Calculated properties

Ta7Ag8PoF48 in Cmmm / r2SCAN (remark: the magnetic order is undecided) / magnetic moment: 0.02 μB/atom
In3CuSe5 in P1 / r2SCAN+rVV10 / formation energy: -0.61 eV/atom
WAg2S4(001) slab in I-42m, against: water / HSE06, with the vacuum from r2SCAN+rVV10 / ionisation energy by HSE06: 6.21 eV / electron affinity by HSE06: 4.26 eV
Zr9C6As4 in C2/m / r2SCAN / shear modulus: 107 GPa / Young's modulus: 266 GPa